First-principles data

P on In's site next to Si on In's site in zinc-blende InP in F-43m (charge +2, spin 1/2, about Cs symmetry, nucleus: P with 1 Si at 2.29 Å and 3 In at 2.62 Å, 3.78 Å from the atom with the most spin) was studied in HSE06 (remark: the isotropic part lacks core polarization), where its ³¹P A-tensor principal component of least magnitude equals 52.4 MHz, its intermediate-magnitude principal value of the ³¹P hyperfine tensor equals 54.9 MHz and its largest-magnitude principal value of the ³¹P hyperfine tensor equals 84.5 MHz.